Calculated properties

| Crystal | Space group | Theory | Density [g/cm^3] | Energy relative to competing phases [meV/atom] | Cohesive energy [eV per atom] | experiment |
|---|---|---|---|---|---|---|
| titanite-type TaAlCaO$_5$ | - | r2SCAN | 5.41 | 6 | 6.80 | - |
| orthorhombic calcium chloride | Pnnm | r2SCAN+rVV10 | 2.24 | 10 | 4.41 | density = 2.15 g/cm³ (given as specific gravity), cohesive energy = 1217.4 kJ/mol (298.15 K, enthalpy of atomisation at 298 K) |